DFT results

| Compound | Space group | System | Functional | Remark | Result | lab value |
|---|---|---|---|---|---|---|
| DyNi4As3 | P4/mmm, tetragonal | - | r2SCAN | - | atomic volume 14.8 Å3/atom | - |
| Na7Sr8Mn8CuH48 | Imm2, orthorhombic | - | HSE06 | - | atomic volume 11.3 Å3/atom | - |
| HeCa3Al2O6 | I4/mmm, tetragonal | - | r2SCAN | - | ΔH_f -2.91 eV atom⁻¹ | - |
| SrCaBe4N4 | P-3m1, trigonal | - | r2SCAN | - | atomic volume 9.6 Å3/atom | - |
| Ta2NbC3 | P-3m1 | - | r2SCAN | - | density 12.17 g cm⁻³; decomposition energy ΔE_d (compound minus competing phases) 12 meV/atom; cohesive energy per atom 8.21 eV atom⁻¹; total DOS at the Fermi energy 0.30 per eV per atom | - |
| MoRu7 | P-6m2, hexagonal | - | MS2 | - | density 12.26 g cm⁻³; total DOS at the Fermi energy 0.73 per eV per atom | - |
| spinel ZnIn2O4 | - | - | r2SCAN | - | ΔH_f -1.76 eV atom⁻¹ | - |
| Sr8Ta15NbO48 | P1, triclinic | - | r²SCANh | - | net magnetic moment μ 0.00 μB per atom | - |
| Pd5GaP | P4/mmm | (111) surface | r2SCAN | - | γ_surf 1.53 J/m^2 | - |
| BaEr2Se4 | Pnma | neutral Se vacancy | r²SCAN+rVV10 | 4f moments left out | total magnetic moment difference (cell with one vacancy minus perfect cell) 0.86 μB | - |
| AgBiTe2 | R-3m, rhombohedral | - | r²SCANh | - | computed smallest direct gap 1.58 eV; density 8.03 g cm⁻³; decomposition energy ΔE_d (compound minus competing phases) 27 meV/atom | AgBiTe2 (rocksalt (B1), Fm-3m): band gap = 0.3 eV; AgBiTe2 (room-temperature phase, hexagonal): density = 8.3 g/cm³ (298 K, not thermodynamically stable, X-ray) |
| NaCaAl(PO4)(OH)F2 | P21/m | - | HSE06 | - | computed energy gap 7.47 eV | - |
| ScGa3Nb12O36 | Cm | - | r²SCANh | - | computed energy gap 3.94 eV | - |
| Rb2TeCl4 | I4/mmm, tetragonal | - | r²SCAN+rVV10 | - | equilibrium crystal shape (ECS) elongation 1; ECS flatness 1.24; weighted surface energy γ̄ (Wulff shape) 0.15 J/m^2; E_form (5 nm NP) -1.561 eV atom⁻¹ | - |
| CaCu | Cmcm | - | r2SCAN | - | density 3.65 g cm⁻³; decomposition energy ΔE_d (compound minus competing phases) -9 meV/atom; cohesive energy per atom 3.10 eV atom⁻¹; total DOS at the Fermi energy 0.53 per eV per atom | CaCu (α, Pnma): density = 3.52 g/cm³ (X-ray diffraction) |
| Ho2AlSi2 | Immm, orthorhombic | (121) surface plane | RPBE | - | N adsorption energy (RPBE) -0.73 eV | - |